Formula & Space group & System & Functional & Result \\
\hline
Hf$_{2}$Ti$_{3}$Sn & Fmmm, orthorhombic & recoil-free γ-ray resonance absorption by tin-119 & r²SCAN & Sn isomer shift relative to CaSnO$_{3}$ or SnO$_{2}$ 1.60 mm/s; electric quadrupole splitting at the tin nucleus -0.84 mm/s; Sn-site V$_{zz}$ 10.1 ×10²¹ V/m²; asymmetry parameter of the electric field gradient at Sn 0.13 \\
Na$_{2}$HfCl$_{6}$ & R-3, rhombohedral & - & r²SCAN+rVV10 & calculated lowest direct bandgap 4.64 eV; calculated band gap in the presence of spin-orbit coupling 4.52 eV \\